DFT results

BeMg3S4 (I-42m) | HSE06 (remark: without LO-TO splitting) | highest optical phonon frequency at Γ: 499 cm⁻¹
tetragonal Mg5Y (P4/mmm) | PBEsol | mean atomic volume: 23.8 A^3/atom
Ruddlesden-Popper Ba2SnO4, uniaxial ε_[100] = +4.5%, ε_⊥ = 0 | PET-MAD-S 1.6 (machine-learned potential) | E_strained − E_unstrained: 17.52 meV/atom | uniaxial tensile stress (negative in compression): 7.030 GPa
rhombohedral ordered HgSe0.5Te0.5 (R3m), (11-20) in-plane biaxial strain of +1.5% | r2SCAN | unit cell dimension a: 4.549 Å | cell length c: 44.82 Å | D_calc: 7.653 g cm⁻³ | average nearest-neighbor distance: 2.748 Å | smallest first-neighbour distance of selenium: 2.682 Å | maximum first-shell bond length around selenium: 2.750 Å
tetragonal Sr2SbH (P4/nmm) | HSE12 | calculated lowest direct band-gap energy E_dir: 1.944 eV
trigonal ordered In0.5Ga0.5As0.75Sb0.25 (P3m1), under uniaxial strain of +0.8% in the [1-100] direction | r²SCAN+D3(BJ)+SOC | E_strained − E_unstrained: 0.447 meV/atom | uniaxial tensile stress (negative in compression): 0.662 GPa
trigonal ordered Mg0.5Cd0.5S (P3m1), under uniaxial strain of -3% in the [1-100] direction | PBEsol | lowest zone-centre optic mode frequency (negative when imaginary): 57.48 cm⁻¹
ScAuS2 (P3m1) | PBEsol (remark: without LO-TO splitting) | highest optical phonon frequency at Γ: 371 cm⁻¹
trigonal LaLuCu2O4 (P-3m1) | r2SCAN | heat of formation: -2.52 eV per atom
orthorhombic BaCu4As2 (Cmmm), pressure: 5 GPa | r2SCAN | maximum first-shell bond length around copper: 2.854 Å | relative volume change: -6.080 %
CdSnO3 (R-3c) | r²SCAN+rVV10 | electron band mass: 0.19 m₀
RhAsSe (P213) | HSE06 (remark: doubtful: it includes the strain energy of another functional's geometry) | heat of formation: -0.80 eV per atom
cubic Ra2YAsO6 (Fm-3m) | PET-MAD-S 1.6 (machine-learned potential) | mean atomic volume: 14.4 A^3/atom
tetragonal K2MoOF5 (I4mm) | HSE06 (remark: without LO-TO splitting) | highest optical phonon frequency at Γ: 994 cm⁻¹
trigonal CuAsS (P-3m1), (10-10) in-plane biaxial strain of -0.8% | r2SCAN | cell length c: 9.351 Å | D_calc: 4.946 g cm⁻³ | average nearest-neighbor distance: 2.255 Å | smallest first-neighbour distance of sulfur: 2.159 Å | maximum first-shell bond length around sulfur: 2.258 Å | perpendicular strain ε_⊥ along the (10-10) normal: 0.924 % [measured: unstrained CuAsS (lautite, Pna21): density 4.9 g/cm³]
CdHgS2 (R3m) | Stillinger-Weber (force field) | mean atomic volume: 25.0 A^3/atom
rhombohedral ScLiGa2 (R-3m) | PET-MAD-S 1.6 (machine-learned potential) | bulk elastic modulus: 63 GPa
SiSb2Se4 (R-3m) | LDA (remark: doubtful: the gap is so narrow that the bands may be crossed or inverted) | calculated energy gap: 0.12 eV
tetragonal MgAuZn2Se4 (I-42m) | WC | mean atomic volume: 23.9 A^3/atom
monoclinic WVGe2Si2 (Cm) | BEEF-vdW | density of electronic states g(E) within roughly 0.2 eV on either side of the Fermi level: 0.357 states/eV per atom
trigonal Sn5Ge4Pb3 (P3m1) | PBEsol | density of electronic states g(E) within roughly 0.4 eV on either side of the Fermi level: 0.215 states/eV per atom | shear modulus (VRH average): 20.57 GPa | modulus of elasticity (Hill average): 53.24 GPa | elastic stiffness coefficient c11: 70.95 GPa | elastic stiffness coefficient c12: 29.09 GPa | elastic stiffness coefficient c13: 26.11 GPa
rhombohedral Li4AgCl5 (R3m), uniaxial ε_[1-100] = +2%, ε_⊥ = 0 | HSE06 | calculated energy gap: 4.20 eV
CaScCu2Ge2 (P-3m1) | vdW-DF3-opt2 | mean atomic volume: 17.8 A^3/atom
trigonal HfZr2S5Se (P3m1) | HISS | calculated lowest direct band-gap energy E_dir: 2.253 eV